Relaxed structures from a DFT study of Cd on Zn's site at the intrinsic stacking fault on (111) in ZnS (F-43m)

They can include metastable forms and reference structures, such as a clean host or a free molecule. Learned potentials proposed many of the starting structures, and made any amorphous part.

A guest at one site (CdS96Zn95), relaxed in r2SCAN:
192
Lattice="11.4345 -6.6017 0 0 13.2034 0 0 0 24.9151" pbc="T T T"
S 5.717 -3.301 2.319
S 9.531 -3.302 2.324
S 0 0 2.323
S 3.812 0 2.323
S 7.623 0.001 2.319
S 1.906 3.301 2.323
S 5.716 3.3 2.324
S 9.53 3.301 2.319
S 0 6.601 2.319
S 3.812 6.601 2.319
S 7.624 6.602 2.319
S 1.906 9.905 2.324
Zn 7.622 -4.4 3.094
Zn 1.906 -1.098 3.101
Zn 5.718 -1.101 3.097
Zn 9.527 -1.1 3.094
Zn 0.002 2.2 3.101
Zn 3.81 2.2 3.101
Zn 7.624 2.202 3.094
Zn 1.906 5.502 3.097
Zn 5.719 5.502 3.094
Zn 9.528 5.501 3.097
Zn 0 8.801 3.094
Zn 3.811 8.801 3.094
S 7.62 -4.398 5.426
S 1.906 -1.098 5.435
S 5.717 -1.1 5.429
S 9.524 -1.099 5.426
S 0.002 2.199 5.434
S 3.81 2.199 5.434
S 7.627 2.204 5.426
S 1.906 5.501 5.429
S 5.722 5.503 5.426
S 9.529 5.502 5.43
S 0.001 8.798 5.426
S 3.811 8.798 5.426
Zn 9.524 -5.498 6.199
Zn 7.622 -2.2 6.209
Zn 11.429 -2.198 6.198
Zn 1.906 1.1 6.223
Zn 5.723 1.104 6.199
Zn 9.529 1.1 6.205
Zn 3.817 4.404 6.199
Zn 7.625 4.402 6.209
Zn 1.906 7.7 6.209
Zn 5.717 7.702 6.205
Zn 0 10.997 6.198
Zn 3.811 10.997 6.199
S 9.516 -5.495 8.529
S 7.622 -2.2 8.542
S 11.422 -2.193 8.529
S 5.73 1.107 8.529
S 9.529 1.1 8.537
S 3.824 4.409 8.529
S 7.624 4.402 8.542
S 1.906 7.701 8.542
S 5.717 7.702 8.536
S -0.001 10.988 8.529
S 3.812 10.988 8.529
S 1.906 1.1 8.563
Zn 9.528 -3.3 9.327
Zn 3.835 -0.013 9.29
Zn 7.627 0 9.324
Zn 11.432 0.003 9.324
Zn 1.906 3.328 9.29
Zn 5.719 3.302 9.327
Zn 9.527 3.297 9.324
Zn 3.814 6.605 9.324
Zn 7.619 6.602 9.324
Zn 11.411 6.588 9.29
Zn 1.906 9.901 9.327
Zn 5.719 9.899 9.324
S 3.945 -0.077 11.612
S 1.906 3.455 11.613
S 11.301 6.524 11.613
S 9.536 -3.305 11.667
S 7.65 -0.01 11.662
S 11.43 0.029 11.662
S 5.71 3.296 11.667
S 9.506 3.282 11.662
S 3.816 6.63 11.662
S 7.596 6.591 11.662
S 1.906 9.911 11.667
S 5.74 9.884 11.662
Zn 7.63 -2.205 12.451
Zn 11.416 -2.161 12.453
Cd 1.906 1.1 12.453
Zn 5.761 1.096 12.453
Zn 9.529 1.1 12.459
Zn 3.83 4.441 12.453
Zn 7.616 4.397 12.451
Zn 11.409 4.365 12.453
Zn 1.906 7.71 12.451
Zn 5.717 7.702 12.459
Zn 9.485 7.698 12.453
Zn 3.837 10.967 12.454
S 3.814 -2.202 14.792
S 7.625 -2.202 14.79
S 5.719 1.098 14.792
S 9.529 1.1 14.795
S 0.001 4.404 14.792
S 3.811 4.404 14.792
S 7.621 4.4 14.79
S 11.432 4.4 14.792
S 1.906 7.703 14.79
S 5.717 7.702 14.796
S 9.526 7.7 14.792
S 1.906 1.1 14.954
Zn 5.72 -3.301 15.573
Zn 9.53 -3.302 15.571
Zn 3.835 -0.014 15.609
Zn 7.625 -0.002 15.573
Zn 1.906 3.328 15.609
Zn 5.716 3.3 15.571
Zn 9.526 3.3 15.573
Zn 0.001 6.604 15.573
Zn 3.811 6.604 15.573
Zn 7.621 6.599 15.573
Zn 11.41 6.588 15.609
Zn 1.906 9.903 15.571
S 5.721 -3.302 17.907
S 9.531 -3.302 17.904
S 3.825 -0.008 17.937
S 7.626 -0.003 17.907
S 1.906 3.316 17.937
S 5.715 3.299 17.904
S 9.525 3.3 17.907
S 0.001 6.605 17.907
S 3.811 6.605 17.907
S 7.62 6.599 17.907
S 11.422 6.594 17.937
S 1.906 9.905 17.904
Zn 7.626 -4.404 18.682
Zn 1.906 -1.102 18.691
Zn 5.73 -1.108 18.699
Zn 9.533 -1.101 18.682
Zn -0.001 2.201 18.691
Zn 3.813 2.201 18.691
Zn 7.621 2.198 18.682
Zn 1.906 5.516 18.699
Zn 5.714 5.5 18.682
Zn 9.517 5.494 18.699
Zn -0.001 8.806 18.682
Zn 3.813 8.806 18.682
S 7.625 -4.403 21.016
S 1.906 -1.101 21.024
S 5.723 -1.104 21.029
S 9.531 -1.101 21.016
S -0.001 2.201 21.024
S 3.813 2.201 21.024
S 7.622 2.199 21.016
S 1.906 5.508 21.029
S 5.716 5.501 21.016
S 9.524 5.498 21.029
S 0 8.804 21.016
S 3.812 8.804 21.016
Zn 9.528 -5.502 21.797
Zn 3.813 -2.201 21.797
Zn 7.629 -2.204 21.798
Zn 1.906 1.1 21.797
Zn 5.718 1.099 21.797
Zn 9.529 1.1 21.791
Zn 0.001 4.402 21.797
Zn 3.811 4.402 21.797
Zn 7.617 4.398 21.798
Zn 1.906 7.709 21.798
Zn 5.717 7.702 21.791
Zn -0.001 11.003 21.797
S 9.529 -5.502 24.13
S 3.812 -2.2 24.13
S 7.626 -2.202 24.13
S 1.906 1.1 24.13
S 5.717 1.1 24.129
S 9.529 1.1 24.125
S 0 4.401 24.129
S 3.811 4.401 24.13
S 7.62 4.4 24.13
S 1.906 7.705 24.13
S 5.717 7.702 24.125
S 0 11.003 24.13
Zn 5.718 -3.301 24.902
Zn 9.531 -3.302 24.906
Zn 0 0 24.905
Zn 3.812 0 24.905
Zn 7.624 0 24.902
Zn 1.906 3.301 24.905
Zn 5.715 3.3 24.906
Zn 9.528 3.3 24.902
Zn 0 6.603 24.902
Zn 3.812 6.603 24.902
Zn 7.622 6.601 24.902
Zn 1.906 9.905 24.907

A guest at one site (CdS96Zn95), relaxed in r2SCAN:
192
Lattice="11.4345 -6.6017 0 0 13.2034 0 0 0 24.9151" pbc="T T T"
S 5.708 -3.296 2.313
S 9.528 -3.302 2.316
S 0 0 2.319
S 3.811 0.001 2.316
S 7.623 0 2.324
S 1.907 3.299 2.316
S 5.727 3.306 2.313
S 9.531 3.301 2.316
S 0 6.591 2.313
S 3.812 6.602 2.324
S 7.624 6.603 2.316
S 1.905 9.902 2.316
Zn 7.614 -4.396 3.079
Zn 1.907 -1.101 3.094
Zn 5.715 -1.098 3.098
Zn 9.528 -1.104 3.098
Zn 0 2.201 3.094
Zn 3.821 2.206 3.079
Zn 7.627 2.202 3.098
Zn 1.907 5.498 3.098
Zn 5.72 5.504 3.098
Zn 9.529 5.501 3.094
Zn 0 8.791 3.079
Zn 3.808 8.803 3.098
S 7.601 -4.388 5.406
S 1.904 -1.099 5.429
S 5.711 -1.095 5.432
S 9.528 -1.109 5.432
S 0 2.198 5.428
S 3.834 2.213 5.407
S 7.631 2.204 5.432
S 1.907 5.493 5.432
S 5.724 5.506 5.432
S 9.531 5.503 5.429
S 0 8.776 5.407
S 3.804 8.806 5.432
Zn 9.505 -5.488 6.171
Zn 3.808 -2.198 6.214
Zn 7.616 -2.197 6.207
Zn 1.93 1.114 6.171
Zn 5.724 1.105 6.207
Zn 9.53 1.092 6.207
Zn 0 4.396 6.214
Zn 3.819 4.404 6.207
Zn 7.627 4.403 6.214
Zn 1.905 7.694 6.207
Zn 5.711 7.707 6.207
Zn 0 10.975 6.17
S 9.397 -5.425 8.489
S 7.599 -2.184 8.541
S 5.744 1.112 8.541
S 9.526 1.071 8.541
S 2.038 1.176 8.489
S 3.835 4.418 8.541
S 1.909 7.673 8.541
S 5.691 7.714 8.541
S 0 10.851 8.489
S 3.805 -2.197 8.55
S 0 4.393 8.55
S 7.63 4.405 8.55
Zn 5.709 -3.296 9.333
Zn 9.503 -3.266 9.331
Cd 0 0 9.329
Zn 3.855 0.005 9.331
Zn 7.623 0 9.335
Zn 1.932 3.336 9.331
Zn 5.726 3.306 9.333
Zn 9.511 3.261 9.331
Zn 0 6.592 9.333
Zn 3.812 6.602 9.335
Zn 7.58 6.607 9.331
Zn 1.923 9.863 9.331
S 5.716 -3.3 11.671
S 9.527 -3.3 11.671
S 3.813 0.001 11.67
S 7.623 0 11.672
S 1.908 3.301 11.671
S 5.719 3.301 11.671
S 9.529 3.299 11.671
S 0 6.6 11.671
S 3.812 6.602 11.672
S 7.622 6.603 11.671
S 1.906 9.9 11.671
S 0 0 11.829
Zn 9.505 -5.488 12.492
Zn 3.811 -2.2 12.457
Zn 7.622 -2.199 12.456
Zn 1.929 1.114 12.492
Zn 5.719 1.101 12.456
Zn 9.529 1.099 12.456
Zn 0 4.4 12.457
Zn 3.813 4.402 12.456
Zn 7.624 4.402 12.457
Zn 1.906 7.7 12.456
Zn 5.716 7.702 12.457
Zn 0 10.976 12.492
S 9.518 -5.495 14.823
S 3.811 -2.2 14.795
S 7.622 -2.2 14.794
S 1.917 1.107 14.823
S 5.719 1.101 14.794
S 9.529 1.098 14.794
S 0 4.4 14.795
S 3.813 4.402 14.794
S 7.624 4.402 14.795
S 1.906 7.7 14.794
S 5.716 7.702 14.794
S 0 10.99 14.823
Zn 5.717 -3.301 15.572
Zn 9.527 -3.292 15.583
Zn 0 0 15.571
Zn 3.821 -0.002 15.583
Zn 7.623 0 15.572
Zn 1.908 3.309 15.583
Zn 5.718 3.301 15.572
Zn 9.523 3.294 15.583
Zn 0 6.601 15.572
Zn 3.812 6.602 15.572
Zn 7.615 6.599 15.583
Zn 1.912 9.896 15.583
S 5.719 -3.302 17.905
S 9.529 -3.297 17.913
S 0.001 0 17.908
S 3.815 -0.002 17.913
S 7.623 0 17.905
S 1.906 3.304 17.913
S 5.717 3.3 17.905
S 9.526 3.299 17.913
S 0.001 6.603 17.905
S 3.812 6.601 17.905
S 7.62 6.6 17.913
S 1.909 9.9 17.913
Zn 7.623 -4.401 18.684
Zn 1.906 -1.1 18.683
Zn 5.721 -1.103 18.685
Zn 9.529 -1.097 18.685
Zn 0 2.2 18.683
Zn 3.812 2.2 18.684
Zn 7.62 2.199 18.685
Zn 1.906 5.505 18.685
Zn 5.715 5.499 18.685
Zn 9.53 5.502 18.683
Zn 0 8.802 18.684
Zn 3.815 8.8 18.685
S 7.623 -4.401 21.018
S 1.906 -1.1 21.016
S 5.719 -1.101 21.017
S 9.529 -1.099 21.017
S 0 2.2 21.016
S 3.812 2.2 21.018
S 7.622 2.199 21.017
S 1.906 5.503 21.017
S 5.716 5.501 21.017
S 9.53 5.501 21.016
S 0 8.802 21.018
S 3.813 8.801 21.017
Zn 9.529 -5.502 21.792
Zn 3.812 -2.201 21.789
Zn 7.624 -2.201 21.794
Zn 1.906 1.1 21.792
Zn 5.717 1.099 21.794
Zn 9.529 1.101 21.794
Zn 0.001 4.4 21.789
Zn 3.811 4.401 21.794
Zn 7.624 4.401 21.789
Zn 1.907 7.703 21.794
Zn 5.718 7.701 21.794
Zn 0.001 11.003 21.792
S 9.529 -5.502 24.124
S 3.81 -2.2 24.121
S 7.623 -2.2 24.126
S 1.906 1.1 24.124
S 5.718 1.1 24.126
S 9.529 1.099 24.126
S 0 4.399 24.121
S 3.812 4.402 24.126
S 7.625 4.402 24.121
S 1.907 7.701 24.126
S 5.717 7.702 24.126
S 0 11.003 24.124
Zn 5.715 -3.299 24.897
Zn 9.53 -3.301 24.899
Zn 0.001 0 24.901
Zn 3.812 -0.001 24.899
Zn 7.623 0 24.905
Zn 1.906 3.301 24.899
Zn 5.721 3.302 24.897
Zn 9.529 3.301 24.899
Zn 0.001 6.598 24.897
Zn 3.812 6.601 24.905
Zn 7.624 6.601 24.899
Zn 1.906 9.903 24.899

A guest at one site (CdS96Zn95), relaxed in r2SCAN:
192
Lattice="11.4345 -6.6017 0 0 13.2034 0 0 0 24.9151" pbc="T T T"
S 5.721 -3.303 2.327
S 9.53 -3.301 2.327
S 0 0 2.327
S 3.812 -0.001 2.327
S 7.623 0 2.32
S 1.906 3.301 2.327
S 5.715 3.299 2.327
S 9.529 3.301 2.327
S 0.001 6.605 2.327
S 3.812 6.602 2.32
S 7.623 6.601 2.327
S 1.907 9.903 2.327
Zn 7.626 -4.403 3.104
Zn 1.906 -1.1 3.103
Zn 5.719 -1.101 3.098
Zn 9.529 -1.099 3.098
Zn 0 2.2 3.103
Zn 3.81 2.199 3.104
Zn 7.623 2.199 3.098
Zn 1.907 5.502 3.098
Zn 5.716 5.501 3.098
Zn 9.529 5.501 3.103
Zn 0 8.805 3.104
Zn 3.813 8.801 3.098
S 7.626 -4.403 5.437
S 1.906 -1.1 5.436
S 5.718 -1.1 5.431
S 9.528 -1.1 5.431
S 0 2.2 5.436
S 3.81 2.199 5.437
S 7.624 2.199 5.431
S 1.907 5.501 5.431
S 5.717 5.502 5.431
S 9.53 5.501 5.436
S 0 8.804 5.437
S 3.812 8.801 5.431
Zn 9.531 -5.503 6.215
Zn 3.813 -2.202 6.205
Zn 7.623 -2.2 6.207
Zn 1.905 1.099 6.215
Zn 5.718 1.1 6.207
Zn 9.529 1.099 6.207
Zn 0 4.403 6.205
Zn 3.813 4.401 6.207
Zn 7.622 4.4 6.205
Zn 1.906 7.701 6.207
Zn 5.717 7.702 6.207
Zn 0 11.005 6.215
S 9.53 -5.502 8.549
S 3.815 -2.202 8.536
S 7.621 -2.2 8.539
S 1.905 1.099 8.549
S 5.72 1.102 8.539
S 9.529 1.097 8.539
S 0 4.404 8.536
S 3.814 4.402 8.539
S 7.621 4.399 8.536
S 1.906 7.699 8.539
S 5.715 7.703 8.539
S 0 11.004 8.549
Zn 5.718 -3.301 9.325
Zn 9.529 -3.295 9.315
Zn 0 0 9.341
Zn 3.817 -0.003 9.315
Zn 7.623 0 9.322
Zn 1.907 3.307 9.315
Zn 5.717 3.3 9.325
Zn 9.524 3.297 9.315
Zn 0 6.602 9.325
Zn 3.812 6.601 9.322
Zn 7.618 6.599 9.315
Zn 1.911 9.899 9.315
S 9.529 -3.286 11.649
S 3.825 -0.007 11.649
S 1.907 3.316 11.649
S 9.516 3.293 11.649
S 7.61 6.595 11.649
S 1.919 9.895 11.649
S 5.72 -3.302 11.662
S 0 0 11.685
S 7.623 0 11.658
S 5.716 3.299 11.663
S 0 6.604 11.662
S 3.812 6.601 11.658
Zn 9.505 -5.488 12.412
Zn 3.814 -2.202 12.447
Zn 7.622 -2.197 12.446
Zn 1.93 1.114 12.412
Zn 5.721 1.1 12.446
Zn 9.527 1.097 12.446
Zn 0 4.404 12.447
Zn 3.813 4.404 12.446
Zn 7.621 4.4 12.447
Zn 1.909 7.699 12.446
Zn 5.714 7.701 12.446
Zn 0 10.975 12.412
S 9.395 -5.424 14.734
S 2.04 1.178 14.734
S 0 10.848 14.734
S 3.807 -2.198 14.786
S 7.602 -2.183 14.784
S 5.744 1.109 14.784
S 9.524 1.073 14.784
S 0 4.396 14.786
S 3.833 4.419 14.784
S 7.628 4.404 14.786
S 1.911 7.675 14.784
S 5.691 7.711 14.784
Zn 5.712 -3.298 15.567
Zn 9.507 -3.263 15.57
Cd 0 0 15.568
Zn 3.855 0 15.57
Zn 7.623 0 15.576
Zn 1.928 3.338 15.57
Zn 5.723 3.304 15.568
Zn 9.508 3.263 15.57
Zn 0.001 6.595 15.567
Zn 3.812 6.601 15.576
Zn 7.58 6.601 15.57
Zn 1.928 9.865 15.57
S 5.719 -3.302 17.902
S 9.531 -3.298 17.905
S 3.814 -0.003 17.905
S 7.623 0 17.909
S 1.905 3.304 17.905
S 5.717 3.3 17.902
S 9.526 3.301 17.905
S 0.001 6.603 17.902
S 3.812 6.601 17.909
S 7.622 6.599 17.905
S 1.91 9.902 17.905
S 0.001 0 18.068
Zn 7.625 -4.402 18.68
Zn 1.93 -1.114 18.723
Zn 5.719 -1.103 18.686
Zn 9.53 -1.098 18.685
Zn 0.001 2.227 18.723
Zn 3.811 2.2 18.68
Zn 7.621 2.2 18.686
Zn 1.905 5.504 18.686
Zn 5.716 5.499 18.686
Zn 9.506 5.488 18.723
Zn 0 8.804 18.68
Zn 3.815 8.802 18.685
S 7.626 -4.402 21.015
S 5.72 -1.103 21.02
S 9.531 -1.097 21.019
S 3.81 2.199 21.015
S 7.62 2.2 21.019
S 1.905 5.505 21.019
S 5.715 5.498 21.019
S 0.001 8.804 21.015
S 3.816 8.801 21.019
S 1.919 -1.108 21.051
S 0.001 2.215 21.051
S 9.516 5.494 21.051
Zn 9.528 -5.501 21.804
Zn 3.825 -2.208 21.812
Zn 7.627 -2.202 21.794
Zn 1.908 1.101 21.804
Zn 5.715 1.098 21.794
Zn 9.529 1.104 21.794
Zn 0.001 4.415 21.812
Zn 3.808 4.4 21.794
Zn 7.611 4.394 21.812
Zn 1.907 7.706 21.794
Zn 5.721 7.699 21.794
Zn 0.001 11.001 21.804
S 9.528 -5.501 24.137
S 3.818 -2.204 24.142
S 7.626 -2.202 24.128
S 1.907 1.101 24.137
S 5.716 1.099 24.128
S 9.529 1.102 24.128
S 0.001 4.407 24.142
S 3.81 4.4 24.128
S 7.618 4.398 24.142
S 1.907 7.704 24.128
S 5.72 7.7 24.128
S 0.001 11.002 24.137
Zn 5.724 -3.305 24.91
Zn 9.53 -3.3 24.91
Zn 0.001 0 24.91
Zn 3.813 -0.001 24.91
Zn 7.623 0 24.902
Zn 1.906 3.302 24.91
Zn 5.712 3.297 24.91
Zn 9.528 3.301 24.91
Zn 0.001 6.609 24.91
Zn 3.812 6.602 24.902
Zn 7.623 6.601 24.91
Zn 1.907 9.902 24.91

A guest at one site (CdS96Zn95), relaxed in r2SCAN:
192
Lattice="11.4345 -6.6017 0 0 13.2034 0 0 0 24.9151" pbc="T T T"
S 5.71 -3.297 2.32
S 9.506 -3.288 2.294
S 0.002 0.002 2.316
S 3.809 0.002 2.316
S 7.616 0.005 2.32
S 1.906 3.299 2.316
S 5.74 3.314 2.294
S 9.536 3.304 2.32
S -0.001 6.594 2.32
S 3.813 6.594 2.32
S 7.63 6.607 2.32
S 1.906 9.877 2.294
Zn 7.616 -4.396 3.095
Zn 11.41 -4.387 3.058
Zn 5.713 -1.098 3.1
Zn 9.521 -1.097 3.095
Zn 3.836 2.215 3.058
Zn 7.63 2.206 3.095
Zn 1.906 5.497 3.101
Zn 5.725 5.505 3.095
Zn 9.533 5.504 3.101
Zn 0.001 8.794 3.095
Zn 3.811 8.794 3.095
Zn 1.906 12.075 3.058
S 11.302 -4.324 5.377
S 5.712 -1.097 5.437
S 9.506 -1.083 5.43
S 7.649 2.212 5.43
S 11.432 2.173 5.43
S 3.944 2.277 5.377
S 1.906 5.496 5.437
S 5.74 5.518 5.43
S 9.534 5.505 5.437
S 3.815 8.775 5.43
S 7.597 8.814 5.43
S 1.906 11.951 5.377
Zn 7.616 -2.196 6.216
Zn 11.411 -2.164 6.214
Cd 1.906 1.101 6.211
Zn 5.76 1.103 6.214
Zn 9.529 1.101 6.219
Zn 3.835 4.438 6.214
Zn 7.63 4.405 6.216
Zn 11.415 4.363 6.214
Zn 1.906 7.694 6.216
Zn 5.717 7.702 6.219
Zn 9.486 7.704 6.214
Zn 3.831 10.965 6.214
S 3.813 -2.201 8.55
S 5.719 1.099 8.55
S 0.001 4.403 8.55
S 3.811 4.403 8.55
S 11.433 4.401 8.55
S 9.528 7.701 8.55
S 7.623 -2.2 8.551
S 9.529 1.101 8.552
S 7.623 4.401 8.551
S 1.906 7.703 8.551
S 5.717 7.702 8.552
S 1.906 1.101 8.709
Zn 5.718 -3.302 9.335
Zn 9.53 -3.301 9.334
Zn 7.625 0 9.335
Zn 5.717 3.301 9.334
Zn 9.528 3.3 9.335
Zn 0 6.603 9.335
Zn 3.812 6.603 9.335
Zn 7.622 6.602 9.335
Zn 1.906 9.904 9.334
Zn 3.835 -0.013 9.371
Zn 1.906 3.328 9.371
Zn 11.411 6.589 9.371
S 5.719 -3.301 11.673
S 9.53 -3.301 11.673
S 3.823 -0.006 11.702
S 7.625 0 11.673
S 1.906 3.314 11.702
S 5.717 3.301 11.673
S 9.528 3.3 11.673
S 0 6.604 11.673
S 3.812 6.604 11.673
S 7.622 6.602 11.673
S 11.423 6.596 11.702
S 1.906 9.904 11.673
Zn 7.624 -2.201 12.456
Zn 11.428 -2.194 12.467
Zn 1.906 1.101 12.455
Zn 5.726 1.104 12.467
Zn 9.529 1.101 12.456
Zn 3.819 4.408 12.467
Zn 7.623 4.401 12.456
Zn 11.433 4.393 12.467
Zn 1.906 7.703 12.456
Zn 5.717 7.702 12.456
Zn 9.52 7.705 12.467
Zn 3.813 10.994 12.467
S 9.526 -5.499 14.801
S 7.622 -2.2 14.793
S 11.431 -2.199 14.801
S 1.906 1.101 14.795
S 5.72 1.103 14.801
S 9.529 1.101 14.792
S 3.815 4.403 14.801
S 7.624 4.402 14.793
S 1.906 7.702 14.793
S 5.717 7.702 14.792
S 0.001 11 14.801
S 3.811 11 14.801
Zn 5.719 -3.302 15.573
Zn 9.526 -3.299 15.577
Zn 0 0.001 15.57
Zn 3.812 0.001 15.57
Zn 7.625 0 15.573
Zn 1.906 3.301 15.57
Zn 5.721 3.303 15.577
Zn 9.527 3.3 15.573
Zn 0 6.604 15.573
Zn 3.812 6.604 15.573
Zn 7.621 6.602 15.573
Zn 1.906 9.9 15.577
S 5.718 -3.301 17.905
S 9.528 -3.3 17.908
S 0.001 0.001 17.903
S 3.811 0.001 17.903
S 7.624 0 17.905
S 1.906 3.301 17.903
S 5.718 3.302 17.908
S 9.528 3.301 17.905
S 0 6.603 17.905
S 3.812 6.603 17.905
S 7.622 6.602 17.905
S 1.906 9.902 17.908
Zn 7.623 -4.401 18.682
Zn 1.906 -1.099 18.679
Zn 5.717 -1.099 18.677
Zn 9.529 -1.099 18.682
Zn 0.001 2.201 18.679
Zn 3.811 2.201 18.679
Zn 7.624 2.2 18.682
Zn 1.906 5.501 18.677
Zn 5.717 5.503 18.682
Zn 9.529 5.502 18.677
Zn -0.001 8.803 18.682
Zn 3.813 8.803 18.682
S 7.622 -4.401 21.015
S 1.906 -1.099 21.012
S 5.715 -1.099 21.009
S 9.528 -1.099 21.015
S 0 2.201 21.012
S 3.811 2.201 21.012
S 7.624 2.201 21.015
S 1.906 5.5 21.009
S 5.718 5.503 21.015
S 9.531 5.503 21.009
S 0 8.802 21.015
S 3.812 8.802 21.015
Zn 9.529 -5.501 21.787
Zn 3.812 -2.2 21.787
Zn 7.62 -2.198 21.785
Zn 1.906 1.101 21.789
Zn 5.717 1.101 21.787
Zn 9.529 1.101 21.793
Zn 0 4.401 21.787
Zn 3.811 4.401 21.787
Zn 7.626 4.404 21.785
Zn 1.906 7.699 21.785
Zn 5.717 7.702 21.793
Zn 0 11.004 21.787
S 9.529 -5.5 24.119
S 3.81 -2.2 24.119
S 7.614 -2.195 24.116
S 1.906 1.101 24.122
S 5.717 1.102 24.119
S 9.529 1.101 24.127
S -0.001 4.4 24.119
S 3.812 4.4 24.119
S 7.632 4.407 24.116
S 1.906 7.692 24.116
S 5.717 7.702 24.127
S 0.002 11.003 24.119
Zn 5.714 -3.299 24.901
Zn 9.519 -3.295 24.881
Zn 0 0 24.897
Zn 3.812 0 24.897
Zn 7.62 0.003 24.901
Zn 1.906 3.302 24.897
Zn 5.727 3.307 24.882
Zn 9.533 3.302 24.901
Zn -0.001 6.598 24.901
Zn 3.812 6.598 24.901
Zn 7.626 6.605 24.901
Zn 1.906 9.892 24.882

A guest at one site (CdS96Zn95), relaxed in r2SCAN:
192
Lattice="11.4345 -6.6017 0 0 13.2034 0 0 0 24.9151" pbc="T T T"
Zn 3.836 -0.014 0.032
Zn 1.906 3.329 0.032
Zn 11.411 6.588 0.032
S 5.721 -3.302 2.328
S 9.531 -3.302 2.325
S 7.626 -0.003 2.328
S 5.716 3.3 2.325
S 9.526 3.3 2.328
S 0.001 6.605 2.328
S 3.811 6.605 2.328
S 7.621 6.599 2.328
S 1.906 9.905 2.325
S 3.825 -0.008 2.36
S 1.906 3.316 2.36
S 11.422 6.594 2.36
Zn 7.626 -4.404 3.104
Zn 1.906 -1.102 3.113
Zn 5.73 -1.108 3.121
Zn 9.533 -1.101 3.104
Zn -0.001 2.201 3.113
Zn 3.813 2.201 3.113
Zn 7.621 2.198 3.104
Zn 1.906 5.516 3.121
Zn 5.714 5.5 3.104
Zn 9.517 5.494 3.121
Zn 0 8.806 3.104
Zn 3.813 8.806 3.104
S 7.625 -4.402 5.437
S 1.906 -1.102 5.446
S 9.531 -1.101 5.437
S -0.001 2.201 5.446
S 3.813 2.201 5.446
S 7.622 2.199 5.437
S 5.716 5.501 5.437
S 0 8.804 5.437
S 3.812 8.804 5.437
S 5.723 -1.103 5.45
S 1.906 5.508 5.45
S 9.524 5.498 5.45
Zn 9.528 -5.502 6.218
Zn 3.813 -2.201 6.218
Zn 7.629 -2.204 6.219
Zn 1.906 1.1 6.218
Zn 5.719 1.099 6.218
Zn 9.529 1.1 6.212
Zn 0.001 4.402 6.218
Zn 3.812 4.402 6.218
Zn 7.618 4.398 6.219
Zn 1.906 7.709 6.219
Zn 5.718 7.702 6.212
Zn -0.001 11.002 6.218
S 9.529 1.1 8.545
S 5.718 7.702 8.545
S 9.529 -5.502 8.551
S 3.812 -2.201 8.551
S 7.626 -2.202 8.551
S 1.906 1.1 8.55
S 5.718 1.1 8.551
S 0 4.401 8.55
S 3.812 4.401 8.551
S 7.622 4.4 8.551
S 1.906 7.704 8.551
S 0 11.002 8.551
Zn 5.718 -3.302 9.328
Zn 9.53 -3.302 9.332
Zn 0 0 9.33
Zn 3.812 0 9.33
Zn 7.625 0 9.328
Zn 1.906 3.301 9.33
Zn 5.717 3.3 9.332
Zn 9.529 3.3 9.328
Zn 0 6.603 9.328
Zn 3.813 6.603 9.328
Zn 7.622 6.602 9.328
Zn 1.906 9.904 9.332
S 9.528 -3.3 11.668
S 0.001 0 11.666
S 3.812 0 11.666
S 7.624 0.002 11.664
S 11.433 0 11.664
S 1.906 3.301 11.666
S 5.719 3.301 11.668
S 9.53 3.299 11.664
S 3.814 6.602 11.664
S 7.623 6.603 11.664
S 1.906 9.902 11.668
S 5.717 9.901 11.664
Zn 9.529 -5.502 12.447
Zn 3.813 -2.201 12.447
Zn 7.62 -2.199 12.444
Zn 1.906 1.1 12.449
Zn 5.718 1.1 12.447
Zn 0.001 4.402 12.447
Zn 3.812 4.402 12.447
Zn 7.627 4.403 12.444
Zn 1.906 7.698 12.444
Zn 0 11.003 12.447
Zn 9.529 1.1 12.451
Zn 5.718 7.702 12.451
S 9.53 -5.5 14.783
S 3.811 -2.201 14.783
S 7.614 -2.195 14.779
S 1.906 1.1 14.785
S 5.717 1.102 14.783
S 9.529 1.1 14.788
S 0 4.4 14.783
S 3.813 4.4 14.782
S 7.633 4.406 14.779
S 1.906 7.691 14.779
S 5.718 7.702 14.788
S 0.002 11.003 14.782
Zn 9.52 -3.295 15.546
Zn 5.727 3.306 15.546
Zn 1.906 9.891 15.546
Zn 5.714 -3.3 15.564
Zn 0 0 15.561
Zn 3.813 0 15.561
Zn 7.621 0.002 15.564
Zn 1.906 3.302 15.561
Zn 9.533 3.302 15.564
Zn -0.001 6.598 15.564
Zn 3.813 6.598 15.564
Zn 7.626 6.604 15.564
S 5.71 -3.298 17.898
S 9.507 -3.288 17.873
S 0.003 0.001 17.895
S 3.81 0.001 17.895
S 7.617 0.005 17.898
S 1.906 3.298 17.895
S 5.74 3.314 17.873
S 9.536 3.304 17.898
S -0.001 6.594 17.898
S 3.813 6.594 17.898
S 7.63 6.607 17.898
S 1.906 9.877 17.873
Zn 11.411 -4.387 18.637
Zn 3.836 2.214 18.638
Zn 1.906 12.076 18.638
Zn 7.617 -4.397 18.674
Zn 5.714 -1.098 18.678
Zn 9.522 -1.097 18.674
Zn 7.63 2.205 18.674
Zn 1.906 5.497 18.678
Zn 5.725 5.505 18.674
Zn 9.533 5.504 18.678
Zn 0.001 8.794 18.674
Zn 3.811 8.794 18.674
S 11.304 -4.325 20.957
S 5.712 -1.097 21.014
S 9.507 -1.083 21.008
S 7.649 2.212 21.008
S 11.432 2.173 21.008
S 3.943 2.277 20.957
S 1.906 5.496 21.014
S 5.74 5.518 21.008
S 9.534 5.505 21.014
S 3.815 8.775 21.008
S 7.598 8.813 21.008
S 1.906 11.952 20.957
Zn 7.617 -2.197 21.793
Zn 11.412 -2.164 21.793
Cd 1.906 1.1 21.795
Zn 5.76 1.102 21.793
Zn 9.529 1.101 21.798
Zn 3.835 4.438 21.793
Zn 7.63 4.405 21.793
Zn 11.415 4.363 21.793
Zn 1.906 7.695 21.793
Zn 5.718 7.702 21.798
Zn 9.486 7.704 21.793
Zn 3.832 10.965 21.793
S 3.815 -2.201 24.129
S 7.624 -2.201 24.128
S 5.719 1.098 24.128
S 9.529 1.1 24.132
S 0.002 4.404 24.128
S 3.811 4.404 24.129
S 7.622 4.401 24.128
S 11.432 4.401 24.129
S 1.906 7.703 24.128
S 5.718 7.702 24.132
S 9.528 7.7 24.129
S 1.906 1.1 24.294
Zn 5.72 -3.301 24.909
Zn 9.531 -3.302 24.905
Zn 7.625 -0.001 24.909
Zn 5.716 3.3 24.905
Zn 9.527 3.3 24.909
Zn 0.001 6.604 24.909
Zn 3.811 6.604 24.909
Zn 7.622 6.6 24.909
Zn 1.906 9.904 24.905
